Ag₂Tl₂AsCl (Pmn2₁); DFT (PBE); calculated E_gap 0.00 eV
Ti₄PdPt₃SnSi₃ (R3m); PBE0; calculated E_gap 2.04 eV
arsenic(III) telluride (C2/m), two-dimensional structure, 3L; HSE06@PBE; calculated E_gap 0.85 eV; vs experimental value: bulk As2Te3 (C2/m): band gap = 1.0 eV (298 K)
Ga₃P₂As (P3m1); DFT (PBE); calculated E_gap 1.39 eV
CuAu-ordered Ga₀.₅Al₀.₅As (P4̄m2); r2SCAN meta-GGA; calculated E_gap 1.47 eV
pyrochlore Lu2Zr2O7 (Fd-3m); PBE0; calculated E_gap 4.55 eV
NiSi₂P₃, (010)-oriented slab, ~11 Å thick, indexed on the ordered crystal's axes, outermost P replaced by As; DFT (PBEsol); calculated E_gap 0.00 eV
nickel monoxide (110) (Fm3̄m), 8.7 Å slab; DFT (PBEsol) (remark: not the ground state); calculated E_gap 0.00 eV; vs experimental value: bulk NiO (Fm-3m): band gap = 3.6 eV
HgZnSe2O8 (Pm); rSCAN; calculated E_gap 1.98 eV
BP (P63/mmc), sheet, 2 layers; rSCAN; calculated E_gap 0.57 eV; vs experimental value: bulk BP (F-43m): band gap = 2.1 eV
L12 Fe₃Pd (111), 4.3 Å slab; r2SCAN meta-GGA; calculated E_gap 0.00 eV
CoZnAsBr (R3m), (11-20) surface, 3.5 Å film; RPBE; calculated E_gap 0.00 eV
ordered W₀.₇₅Mo₀.₂₅S₁.₂₅Te₀.₇₅ (Pm); HSEsol; calculated E_gap 1.24 eV
trivanadium tetrasulfide (0001) (P6₃/m), 4.8 Å slab; vdW-DF; calculated E_gap 0.00 eV
aluminium niobate (010) (Pnc2), 11.5 Å slab; HSEsol; calculated E_gap 4.47 eV
MgCl2 (Pmma), sheet, 2 layers; HSE06 hybrid DFT; calculated E_gap 5.93 eV; vs experimental value: bulk MgCl2 (R-3m): band gap = 9.2 eV
zinc-blende Si₀.₅Ge₀.₅ (110) (F4̄3m), film thickness: 5.9 Å, termination: H; DFT (PBEsol); calculated E_gap 1.44 eV; vs experimental value: Si0.5Ge0.5 (alloy, amorphous): optical gap = 1.43 eV (film, hydrogenated a-Si,Ge:H, about 50 at.% Ge, magnetron sputtered, Tauc plot)
ordered ZnS₀.₇₅Se₀.₂₅ (Cm); PW91; calculated E_gap 1.87 eV
NiSn₃O₄, two-dimensional structure; DFT (PBE) (remark: doubtful); calculated E_gap 0.42 eV
WSTe (Cm), two-dimensional structure, 2L; r2SCAN+D3(BJ)-ATM; calculated E_gap 1.10 eV
BeZnO2 (I-42d), (110) surface, 7.5 Å film; HSE06@PBE; calculated E_gap 4.51 eV
HfPtS₄ (P2/m), two-dimensional structure, 3L; PBE+D3(BJ) (remark: doubtful: the cells may differ in a second way, such as a distortion that only some of them made, so their differences needn't come from the stated change); calculated E_gap 0.83 eV
rhombohedral indium sesquioxide (0001), 9.7 Å slab; HSE06@PBE; calculated E_gap 2.81 eV; vs experimental value: bulk In2O3 (corundum (α), R-3c): optical gap = 3.7 eV
Ga5AlP6 (P1); HSE06@PBE; calculated E_gap 2.27 eV
rutile TiO2 (P42/mnm); AM05; calculated E_gap 1.81 eV; vs experimental value: band gap = 3.0 eV (rutile, direct)
In4Te3S, sheet; DFT (PBE); calculated E_gap 1.17 eV
α-quartz silicon dioxide; DFT (PBEsol); calculated E_gap 5.47 eV; vs experimental value: band gap = 9.0 eV (quartz, approximate)
ZrSi2-type hafnium digermanide (001), 5.6 Å slab; DFT (PBEsol); calculated E_gap 0.00 eV; vs experimental value: bulk HfGe2 (Cmcm): band gap = 0 eV (a metal, no gap)
HfTiO4 (I-4m2), (100) surface, 7.8 Å film; HSE06 hybrid DFT; calculated E_gap 4.59 eV; vs experimental value: HfTiO4 (orthorhombic, Pbcn): optical gap = 3.42 eV (nanostructure, nanocrystalline sputtered film, allowed indirect transition, optical transmission)
ordered PtGe₀.₂₅Si₀.₇₅ (Pm); r2SCAN meta-GGA; calculated E_gap 0.00 eV
SnPtS4, sheet; DFT (PBEsol); calculated E_gap 1.18 eV
ordered In₀.₅Al₀.₅N, (010)-oriented slab, thickness t ≈ 12 Å (ordered-cell indices); DFT (PBEsol); calculated E_gap 0.99 eV